Calculated properties

## thermal ALD of TiSi2 on Si-terminated C49-TiSi2(021) (axes a < c < b) from Ti(N(CH3)2)3Cp, then SiH3N(CH3)2, doses: 10 Pa for 2 s then 100 Pa for 10 s, with 5 s purges
a mean-field microkinetic model on RPBE//rev-vdW-DF2 (worse than guessing on published processes) results
remark: this model missed its lab check; the model has no sink for the precursor's carbon, so any that stays limits growth; no growth of TiSi2; that may be false, as this functional puts deposition too far uphill
net Si growth per cycle (100 °C): 0.00 atoms/nm²
net Ti growth per cycle (100 °C): 0.00 atoms/nm²
net Si growth per cycle (200 °C): 0.00 atoms/nm²
net Ti growth per cycle (200 °C): 0.00 atoms/nm²
net Si growth per cycle (300 °C): 0.013 atoms/nm²
net Ti growth per cycle (300 °C): 0.00 atoms/nm²